First-principles data

Calculations on CoMn3V2Si2 (space group R3m, rhombohedral) with PET-OMat-S (machine-learned potential) yield a softest optical mode frequency at q = 0 (negative if unstable) of 185.1 1/cm. Calculations on Al5CuRh4 (space group P4/mmm, tetragonal) with r²SCAN+rVV10 yield an electronic density of states near the Fermi level (within about 0.4 eV) of 0.239 states/eV per atom. With DFT-HSE06, we obtain for a (100)-oriented surface of GaAg2CaS4 (space group I-42m, tetragonal) (d_slab = 10.2 Å) an electronic density of states near the Fermi level (within about 0.2 eV) of 0.359 states/eV per atom. Calculations on Se incorporated on the As sublattice (site 4 of 4) in ordered In0.875Ga0.125As0.5Sb0.5 (space group Pm, monoclinic) (1 out of 8) with DFT-HSE06 (remark: doubtful: it includes the strain energy of another functional's geometry) yield an energy of substitution of -0.1 eV. With HSEsol, we obtain for ZnPd3La2Ge4 (space group C222, orthorhombic) an electronic density of states near the Fermi level (within about 0.4 eV) of 0.330 states/eV per atom. Calculations on InZn2La4 (space group R-3m, rhombohedral) with r²SCAN+SOC yield a formation energy from the elements of -0.3 eV/atom. With B3PW91, we obtain for AuAgK4Br10 (space group P4mm, tetragonal) (remark: doubtful: it includes the strain energy of another functional's geometry) an enthalpy of mixing ΔH_mix from the I4mm end members K2AgBr5 and K2AuBr5 of 0.251 meV per atom. Calculations on Pd6SiSb2 (space group P-62m, hexagonal) with DFT-HSE06 (remark: doubtful: it includes the strain energy of another functional's geometry) yield a formation energy from the elements of -0.7 eV/atom. Calculations on Sn incorporated on the Pd sublattice in PdZrSrTe3 (space group P21/m, monoclinic) (1 out of 4) with DFT-HSE06 (remark: doubtful: it includes the strain energy of another functional's geometry) yield an energy of substitution of 2.2 eV. With LAK, we obtain for Sn incorporated on the Ge sublattice in pyrite-type GeN2 (space group Pa-3, cubic) (1 out of 8) (remark: doubtful: it includes the strain energy of another functional's geometry) an energy of substitution of 0.8 eV. With DFT-HSE06, we obtain for a (101)-oriented surface of Ga4Ba9 (space group I4/m, tetragonal) (d_slab = 10.4 Å) (remark: doubtful: it includes the strain energy of another functional's geometry) a surface energy γ of 0.3 J/m². With DFT-HSE06, we obtain for Hf2Sc3N4 (space group C2/m, monoclinic) a theoretical band-gap energy of 0.0 eV. With DFT-r2SCAN, we obtain for Al2RhNb (space group Cmmm, orthorhombic) an incompressibility of 177 GPa. With DFT-HSE06, we obtain for a (100)-oriented surface of GaNa4I5 (space group C2/m, monoclinic) (d_slab = 13.1 Å) an EA of 2.0 eV. Calculations on Si incorporated on the P sublattice (site 1 of 5) in Al5GaP5As (space group Pm, monoclinic) (1 out of 10) with MACE-MPA-0 (machine-learned potential) yield an energy of substitution of 2.0 eV. Calculations on the (110) surface of Sc3AuGa2 (space group P4/mmm) (4.8 Å film) with SOGGA yield a vacuum work function of 3.8 eV.